{"formula": "orthorhombic Ba3Te2S", "sg": "Immm, No. 71", "xc": "r2SCAN and r2SCAN+rVV10", "electronic permittivity": 5.13, "ionic permittivity": 9.20, "refractive index": 2.26, "birefringence": 0.008, "reflectance below the gap": 0.150, "electronic polarisability [Å³ per formula unit]": 32.8}
{"formula": "Cu6NbVSe8", "sg": "P-42m", "xc": "HSE06", "electronic permittivity": 6.49, "refractive index": 2.55, "birefringence": 0.001, "reflectance below the gap": 0.190, "electronic polarisability [Å³ per formula unit]": 54.9}
{"formula": "monoclinic SrGa2O4", "sg": "P2_1, No. 4", "xc": "HSE06", "electronic permittivity": 3.02, "refractive index": 1.74, "birefringence": 0.025, "reflectance below the gap": 0.073, "electronic polarisability [Å³ per formula unit]": 9.74}
{"formula": "monoclinic Gd2Mo3O12", "sg": "C2/c, No. 15", "xc": "r2SCAN and HSE06", "electronic permittivity": 3.88, "ionic permittivity": 8.10, "refractive index": 1.97, "birefringence": 0.049, "reflectance below the gap": 0.107, "electronic polarisability [Å³ per formula unit]": 27.3, "experimental value": "Gd2Mo3O12 (phase not stated): refractive index = 1.8545 (at 532.1 nm, least principal value)"}